crystal	case	method	remark	charge state stable throughout the band gap of In0.5Ga0.5As [e]
missing As atom near the interface of Al2O3 on In0.5Ga0.5As(001) terminated by cations	d = 7.9 Å from interface 1 on the In0.5Ga0.5As side, upper In0.5Ga0.5As (001) face with cation termination contacting Al2O3, 2×Ga + 2×In coordination	HISS	one site in one model; shallow levels aren't counted	1